Simulation summary

| Formula | System | Method | Remark | Bader effective charge of the Sr being attacked [e] | Bader charge q(O) of the leaving atom [e] | Bader charge q of the attacking H from the incoming molecule [e] | Bader charge of the transferred hydrogen [e] |
|---|---|---|---|---|---|---|---|
| a-SrTiO3 | reaction Sr-O + H2 → Sr-H + H-O of one molecule with one Sr-O bond, one 2.59 Å bond taken as typical, Sr (attacked, 7 O neighbours) and O (leaving, 1 Ti and 3 Sr neighbours at 89°, 97° and 110° to the bond), once reacted | r2SCAN+rVV10 | a learned potential made the glass; other bonds change too; reducing the cations instead may be far more favourable; the attacked bond doesn't fully break | 1.63 | -1.36 | -0.55 | 0.63 |